gas-phase dissociative ionization e⁻ + MoO2(acac)2 → MoO(acac)2⁺ + O + 2 e⁻, acac: acetylacetonato by ωB97M-V//ωB97X-D3(BJ) (remark: not checked against measurements) → thermochemical threshold Eth(0 K) 10.69 eV
gas-phase dissociative electron attachment e⁻ + GeHMe2Cl → GeMe2Cl + H⁻ by r²SCAN-D4//ωB97X-D3(BJ) (remark: not checked against measurements) → thermochemical threshold Eth(0 K) 2.72 eV
electron-impact ion-pair formation from gas-phase PS2 giving PS⁺ and S⁻ by r²SCAN-D4//ωB97X-D3(BJ) (remark: not checked against measurements) → thermochemical threshold Eth(0 K) 9.50 eV
the gas-phase dissociative ionization e⁻ + PtS2 → PtS⁺ + S + 2 e⁻ by ωB97M-V//ωB97X-D3(BJ) (remark: not checked against measurements; unsure, as CCSD(T) disagrees; spin-contaminated) → thermochemical threshold Eth(0 K) 12.28 eV
gas-phase dissociative ionization e⁻ + Zr(NEtMe)2 → Zr(NEtMe) + NEtMe⁺ (rearranged) + 2 e⁻ by ωB97M-V//ωB97X-D3(BJ) (remark: not checked against measurements; a ground state's spin is unsure; spin-contaminated) → thermochemical threshold Eth(0 K) 8.97 eV
gas-phase dissociative electron attachment e⁻ + BHMe → BMe + H⁻ by r²SCAN-D4//ωB97X-D3(BJ) (remark: not checked against measurements) → thermochemical threshold Eth(0 K) 2.80 eV
electron-impact ion-pair formation from gas-phase SnFBr2 giving SnFBr⁺ and Br⁻ by B2GP-PLYP-D3(BJ)//ωB97X-D3(BJ) (remark: not checked against measurements) → thermochemical threshold Eth(0 K) 8.12 eV
dissociative (e,2e) ionization of gas-phase HNCO to NH⁺ and neutral CO, parent molecule: isocyanic acid by ωB97M-V//ωB97X-D3(BJ) (remark: a ground state's spin is unsure) → thermochemical threshold Eth(0 K) 17.19 eV
the gas-phase dissociative ionization e⁻ + BMe3(OH2) → BMe3⁺ + H2O + 2 e⁻ by PBE0-D3(BJ)//ωB97X-D3(BJ) (remark: not checked against measurements) → thermochemical threshold Eth(0 K) 9.65 eV
gas-phase dissociative ionization e⁻ + ZnMe2(NHMe2) → ZnMe(NHMe2) + CH3⁺ + 2 e⁻ by r²SCAN-D4//ωB97X-D3(BJ) (remark: not checked against measurements) → thermochemical threshold Eth(0 K) 13.09 eV
the gas-phase dissociative electron attachment e⁻ + Et2S2 → CH3CH2SS + C2H5⁻, parent molecule: diethyl disulfide by ωB97M-V//ωB97X-D3(BJ) (remark: not checked against measurements) → thermochemical threshold Eth(0 K) 2.72 eV
dissociative electron attachment to gas-phase BCl(NH3) producing BCl⁻ and NH3 by CCSD(T)//ωB97X-D3(BJ) (remark: not checked against measurements) → thermochemical threshold Eth(0 K) 0.28 eV
gas-phase dissociative electron attachment e⁻ + Zn(OSiMe3)2 → Zn(OSiMe3) + OSiMe3⁻ by PBE0-D3(BJ)//ωB97X-D3(BJ) (remark: not checked against measurements) → thermochemical threshold Eth(0 K) 1.52 eV
the gas-phase dissociative electron attachment e⁻ + AlMe2(iBu) → AlMe2 + iBu⁻ by r²SCAN-D4//ωB97X-D3(BJ) (remark: not checked against measurements) → thermochemical threshold Eth(0 K) 3.15 eV
dissociative (e,2e) reaction of gas-phase WHCl4 leading to neutral WCl4 and the H⁺ ion by PBE0-D3(BJ)//ωB97X-D3(BJ) (remark: not checked against measurements) → thermochemical threshold Eth(0 K) 15.47 eV
the gas-phase dissociative electron attachment e⁻ + EtSH → CH2SH + CH3⁻, parent molecule: ethanethiol by r²SCAN-D4//ωB97X-D3(BJ) (remark: not checked against measurements) → thermochemical threshold Eth(0 K) 3.30 eV